Formula  Symmetry  Functional  Result
Zr₄Nb₂Al₃C₃  C2/c  r2SCAN  PDOS(E_F) of zirconium 4d orbitals per eV per atom of Zr 0.51; PDOS(E_F) of niobium 4d orbitals per eV per atom of Nb 0.63; PDOS(E_F) of aluminum 3p orbitals per eV per atom of Al 0.14; PDOS(E_F) of carbon 2p orbitals per eV per atom of C 0.043
CaCoPtGe₂  I4̄m2  r2SCAN  PDOS(E_F) of calcium 3d orbitals per eV per atom of Ca 0.23; PDOS(E_F) of cobalt 3d orbitals per eV per atom of Co 0.56; PDOS(E_F) of platinum 5d orbitals per eV per atom of Pt 0.20; PDOS(E_F) of germanium 4s orbitals per eV per atom of Ge 0.031; PDOS(E_F) of germanium 4p orbitals per eV per atom of Ge 0.26
Y3RuAl3Si2  P-62m  r2SCAN  PDOS(E_F) of yttrium 4d orbitals per eV per atom of Y 0.38; PDOS(E_F) of ruthenium 4d orbitals per eV per atom of Ru 0.43; PDOS(E_F) of aluminum 3p orbitals per eV per atom of Al 0.21; PDOS(E_F) of silicon 3p orbitals per eV per atom of Si 0.13
Ce₂Ir₂Pb  P4/mbm  r2SCAN  PDOS(E_F) of cerium 5d orbitals per eV per atom of Ce 0.46; PDOS(E_F) of cerium 4f orbitals per eV per atom of Ce 1.25; PDOS(E_F) of iridium 5d orbitals per eV per atom of Ir 0.17; PDOS(E_F) of lead 6s orbitals per eV per atom of Pb 0.028; PDOS(E_F) of lead 6p orbitals per eV per atom of Pb 0.37
CrTi₃Te₈  R3̄m  r2SCAN+rVV10  PDOS(E_F) of chromium 3d orbitals per eV per atom of Cr 0.16; PDOS(E_F) of titanium 3d orbitals per eV per atom of Ti 0.41; PDOS(E_F) of tellurium 5s orbitals per eV per atom of Te 0.003; PDOS(E_F) of tellurium 5p orbitals per eV per atom of Te 0.24
HfCoRhSn  F4̄3m  r2SCAN  PDOS(E_F) of hafnium 5d orbitals per eV per atom of Hf 0.27; PDOS(E_F) of cobalt 3d orbitals per eV per atom of Co 0.078; PDOS(E_F) of rhodium 4d orbitals per eV per atom of Rh 0.13; PDOS(E_F) of tin 5s orbitals per eV per atom of Sn 0.005; PDOS(E_F) of tin 5p orbitals per eV per atom of Sn 0.075
Sr₄InP  P4/mmm  r2SCAN  PDOS(E_F) of strontium 4d orbitals per eV per atom of Sr 0.35; PDOS(E_F) of indium 5s orbitals per eV per atom of In 0.023; PDOS(E_F) of indium 5p orbitals per eV per atom of In 1.06; PDOS(E_F) of phosphorus 3p orbitals per eV per atom of P 0.051
Ca₄Ni₂RuC₅  C2/m  r2SCAN  PDOS(E_F) of calcium 3d orbitals per eV per atom of Ca 0.20; PDOS(E_F) of nickel 3d orbitals per eV per atom of Ni 0.46; PDOS(E_F) of ruthenium 4d orbitals per eV per atom of Ru 0.91; PDOS(E_F) of carbon 2p orbitals per eV per atom of C 0.24
La8NiCu2  C2/m  r2SCAN  PDOS(E_F) of lanthanum 5d orbitals per eV per atom of La 0.84; PDOS(E_F) of lanthanum 4f orbitals per eV per atom of La 0.10; PDOS(E_F) of nickel 3d orbitals per eV per atom of Ni 0.40; PDOS(E_F) of copper 3d orbitals per eV per atom of Cu 0.089
Ti₄AlC₂  Cmcm  r2SCAN  PDOS(E_F) of titanium 3d orbitals per eV per atom of Ti 0.68; PDOS(E_F) of aluminum 3p orbitals per eV per atom of Al 0.13; PDOS(E_F) of carbon 2p orbitals per eV per atom of C 0.069
Sr₅Ge₂Si  I4/mcm  r2SCAN  PDOS(E_F) of strontium 4d orbitals per eV per atom of Sr 0.20; PDOS(E_F) of germanium 4s orbitals per eV per atom of Ge 0.007; PDOS(E_F) of germanium 4p orbitals per eV per atom of Ge 0.38; PDOS(E_F) of silicon 3p orbitals per eV per atom of Si 0.073
Li2RhGa  F-43m  r2SCAN  PDOS(E_F) of rhodium 4d orbitals per eV per atom of Rh 0.45; PDOS(E_F) of gallium 4s orbitals per eV per atom of Ga 0.053; PDOS(E_F) of gallium 4p orbitals per eV per atom of Ga 0.51
Rh₄SnSb₃  Pm  r2SCAN  PDOS(E_F) of rhodium 4d orbitals per eV per atom of Rh 0.55; PDOS(E_F) of tin 5s orbitals per eV per atom of Sn 0.044; PDOS(E_F) of tin 5p orbitals per eV per atom of Sn 0.16; PDOS(E_F) of antimony 5s orbitals per eV per atom of Sb 0.057; PDOS(E_F) of antimony 5p orbitals per eV per atom of Sb 0.21
Sc₃RhIn₂GaGe₂  Amm2  r2SCAN  PDOS(E_F) of scandium 3d orbitals per eV per atom of Sc 0.60; PDOS(E_F) of rhodium 4d orbitals per eV per atom of Rh 0.22; PDOS(E_F) of indium 5s orbitals per eV per atom of In 0.011; PDOS(E_F) of indium 5p orbitals per eV per atom of In 0.16; PDOS(E_F) of gallium 4s orbitals per eV per atom of Ga 0.014; PDOS(E_F) of gallium 4p orbitals per eV per atom of Ga 0.13
Co₆NiRh  Amm2  r2SCAN  PDOS(E_F) of cobalt 3d orbitals per eV per atom of Co 0.77; PDOS(E_F) of nickel 3d orbitals per eV per atom of Ni 0.70; PDOS(E_F) of rhodium 4d orbitals per eV per atom of Rh 0.62
Sr₂Au₃Ga₅  Ibam  r2SCAN  PDOS(E_F) of strontium 4d orbitals per eV per atom of Sr 0.41; PDOS(E_F) of gold 5d orbitals per eV per atom of Au 0.095; PDOS(E_F) of gallium 4s orbitals per eV per atom of Ga 0.053; PDOS(E_F) of gallium 4p orbitals per eV per atom of Ga 0.39
NaSr₂TeO₆  P2₁/c  r2SCAN  PDOS(E_F) of strontium 4d orbitals per eV per atom of Sr 0.038; PDOS(E_F) of tellurium 5s orbitals per eV per atom of Te 0.00; PDOS(E_F) of tellurium 5p orbitals per eV per atom of Te 0.002; PDOS(E_F) of oxygen 2p orbitals per eV per atom of O 0.57
LaHfPd₂  R3̄m  r2SCAN  PDOS(E_F) of lanthanum 5d orbitals per eV per atom of La 0.80; PDOS(E_F) of lanthanum 4f orbitals per eV per atom of La 0.094; PDOS(E_F) of hafnium 5d orbitals per eV per atom of Hf 1.37; PDOS(E_F) of palladium 4d orbitals per eV per atom of Pd 0.12
La₂GeSi  Cmc2₁  r2SCAN  PDOS(E_F) of lanthanum 5d orbitals per eV per atom of La 0.90; PDOS(E_F) of lanthanum 4f orbitals per eV per atom of La 0.082; PDOS(E_F) of germanium 4s orbitals per eV per atom of Ge 0.013; PDOS(E_F) of germanium 4p orbitals per eV per atom of Ge 0.23; PDOS(E_F) of silicon 3p orbitals per eV per atom of Si 0.24
La₃NiGe₃  C2/m  r2SCAN  PDOS(E_F) of lanthanum 5d orbitals per eV per atom of La 0.62; PDOS(E_F) of lanthanum 4f orbitals per eV per atom of La 0.063; PDOS(E_F) of nickel 3d orbitals per eV per atom of Ni 0.50; PDOS(E_F) of germanium 4s orbitals per eV per atom of Ge 0.014; PDOS(E_F) of germanium 4p orbitals per eV per atom of Ge 0.23
FePdAs₆  C2/m  r2SCAN  PDOS(E_F) of iron 3d orbitals per eV per atom of Fe 0.022; PDOS(E_F) of palladium 4d orbitals per eV per atom of Pd 0.021; PDOS(E_F) of arsenic 4s orbitals per eV per atom of As 0.003; PDOS(E_F) of arsenic 4p orbitals per eV per atom of As 0.008
SrY3Ir8  R3m  r2SCAN  PDOS(E_F) of strontium 4d orbitals per eV per atom of Sr 0.19; PDOS(E_F) of yttrium 4d orbitals per eV per atom of Y 0.32; PDOS(E_F) of iridium 5d orbitals per eV per atom of Ir 0.89
Sc₂ZrNbO  P4/mmm  r2SCAN  PDOS(E_F) of scandium 3d orbitals per eV per atom of Sc 0.37; PDOS(E_F) of zirconium 4d orbitals per eV per atom of Zr 0.52; PDOS(E_F) of niobium 4d orbitals per eV per atom of Nb 1.21; PDOS(E_F) of oxygen 2p orbitals per eV per atom of O 0.009
ScAgAu₂Zn₂  P3̄m1  r2SCAN  PDOS(E_F) of scandium 3d orbitals per eV per atom of Sc 0.97; PDOS(E_F) of silver 4d orbitals per eV per atom of Ag 0.051; PDOS(E_F) of gold 5d orbitals per eV per atom of Au 0.067; PDOS(E_F) of zinc 3d orbitals per eV per atom of Zn 0.007